{"formula": "tetragonal ordered Cd0.5Zn0.5C2N2S2", "sg": "I-4, No. 82", "xc": "LDA", "calculated minimum direct band gap [eV]": 3.525}
{"formula": "ScAl3C3", "sg": "P63/mmc", "case": "-0.5% uniaxial strain along [0001]", "xc": "GGA-PBEsol", "lowest zone-center optical phonon frequency (negative if imaginary) [cm-1]": 67.15}